Ru3Ga2B2 in Cmmm, on the lattice of Ru3Al2B2 by DFT-PBEsol => bulk modulus 265 GPa
Pt₄Pd₄Mg in I4/mmm, no. 139 by AM05 (remark: doubtful: it includes the strain energy of another functional's geometry) => formation energy -0.22 eV/atom
Ag3InP2O8 in C2/m, +1.5% biaxial strain in the (001) plane by DFT-HSE06 => calculated band gap 2.95 eV
U2Hf in P6/mmm by rMS-RPBEl => formation energy 0.10 eV/atom